Calculated properties

Se1 Sn3 Zr5 (P6₃/mcm, hexagonal)
functional: r2SCAN
Zr phonon band center: 156 1/cm
Sn phonon band center: 135 1/cm
Se phonon band center: 173 1/cm

LiZrSe2 (P-3m1)
functional: r2SCAN
Li phonon band center: 239 1/cm
Zr phonon band center: 131 1/cm
Se phonon band center: 151 1/cm

ZnPdGaO4 (C2/m)
functional: r2SCAN
Zn phonon band center: 177 1/cm
Pd phonon band center: 233 1/cm
Ga phonon band center: 221 1/cm
O phonon band center: 442 1/cm

Mg2 Sb2 Zn1 (P3m1, trigonal)
functional: r2SCAN
mean phonon frequency: 135 1/cm
Debye temp. (from avg. phonon frequency): 260 K
widest gap in the phonon density of states: 24 1/cm
energy of zero-point lattice vibrations: 25.2 meV/atom
specific heat at constant volume at 298 K: 0.334 kJ/(kg K)

niobium pentoxide (P2₁2₁2₁, orthorhombic)
functional: r2SCAN
Nb phonon band center: 251 1/cm
O phonon band center: 436 1/cm

Al1 Ga2 O6 Sc1 (C2/c, monoclinic)
functional: r2SCAN
Sc phonon band center: 296 1/cm
Ga phonon band center: 253 1/cm
Al phonon band center: 388 1/cm
O phonon band center: 487 1/cm

Al1 Cr5 Se8 (F4̄3m, cubic)
functional: r2SCAN
Al phonon band center: 285 1/cm
Cr phonon band center: 209 1/cm
Se phonon band center: 155 1/cm

Mn3Nb6O11 (P-3m1)
functional: r2SCAN+U
Mn phonon band center: 196 1/cm
Nb phonon band center: 247 1/cm
O phonon band center: 427 1/cm

As1 Bi1 Cu2 O6 (Pnma, orthorhombic)
functional: r2SCAN
Bi phonon band center: 104 1/cm
Cu phonon band center: 211 1/cm
As phonon band center: 321 1/cm
O phonon band center: 440 1/cm

Bi3 La1 S6 (P2₁/m, monoclinic)
functional: r2SCAN+rVV10
La phonon band center: 109 1/cm
Bi phonon band center: 76 1/cm
S phonon band center: 206 1/cm

ferroelectric strontium bismuth tantalate
functional: r2SCAN
Sr phonon band center: 144 1/cm
Bi phonon band center: 99 1/cm
Ta phonon band center: 183 1/cm
O phonon band center: 407 1/cm

Ba6TeSe5 (C2/m)
functional: r2SCAN+rVV10
Ba phonon band center: 86 1/cm
Te phonon band center: 91 1/cm
Se phonon band center: 107 1/cm

Ba4 Ga2 S5 Te2 (P4/mbm, tetragonal)
functional: r2SCAN+rVV10
Ba phonon band center: 87 1/cm
Ga phonon band center: 174 1/cm
Te phonon band center: 102 1/cm
S phonon band center: 208 1/cm

M'-dysprosium tantalate
functional: r2SCAN
Dy phonon band center: 140 1/cm
Ta phonon band center: 188 1/cm
O phonon band center: 462 1/cm

Mg1 Mn2 S4 (P2/m, monoclinic)
functional: r2SCAN
Mg phonon band center: 241 1/cm
Mn phonon band center: 173 1/cm
S phonon band center: 238 1/cm

Lu2 O4 (C2/m, monoclinic)
functional: r2SCAN
Lu phonon band center: 145 1/cm
O phonon band center: 441 1/cm